Calculations on a thin (001)-oriented layer of NiCo2 (~10 Å thick ({100} of the parent cubic lattice)) with DFT-r2SCAN yield a net magnetic moment μ of 1.43 μB per atom. With DFT-PBEsol, we obtain for the (010) surface of GdTaO4 (P2/c) (5.5 Å film) a net magnetic moment μ of 1.17 μB per atom.